Simulation summary

Crystal, Space group, Method, λ, Electronic mean free path at T = 300 K [nm]
CLa3Sn, Pm-3m, PBEsol, 0.718, 2.368
L12 NbZn3, -, r2SCAN, 0.187, 13.80
LiAgZn2, Fm-3m, r2SCAN, 0.517, 12.05
As4Mo2TaW, Pmm2, r2SCAN, 0.317, 6.258